{"formula": "Ru(0001) slab with H adatoms in threefold fcc sites at full monolayer coverage", "case": "surface Ru atom (bonded to 3 H and 9 Ru, and to N of the adsorbate; 0.1 Å above the adsorbate-free surface's top heavy atom) beside intact adsorbed N2H4, θ = 0.99 nm⁻²", "xc": "PBEsol ΔSCF on r2SCAN+rVV10 geometries", "Ru 3d5/2 core-level binding energy relative to E_F (calibrated against one experimental peak) [eV]": 279.98, "Ru 3d5/2 core-level shift with respect to the substrate line [eV]": -0.02}
{"formula": "bare RuAl(110)", "case": "Ru atom (in O3Ru; bonded to 3 O, and to 2 Ru of the surface) of reacted RuO4 (split into O2Ru (on Al and Ru) and 2 × O (on Al and Ru)), coverage 1.00 per nm²", "xc": "r2SCAN ΔSCF on r2SCAN+rVV10 geometries", "remark": "its lab check passed, but had no case like this; its calibration, in a metal, may not carry over; other products may be lower; less sure for a transition metal in a compound", "Ru 3d5/2 core-level binding energy relative to E_F (calibrated against one experimental peak) [eV]": 280.94}